{"formula": "PbSnBeSe3", "sg": "I4mm", "xc": "r2SCAN+SOC", "remark": "doubtful: it includes the strain energy of another functional's geometry", "formation energy per atom [eV atom⁻¹]": -0.36}
{"formula": "PdSnS4", "sg": "P2/m", "xc": "rev-vdW-DF2", "formation energy per atom [eV atom⁻¹]": -0.43}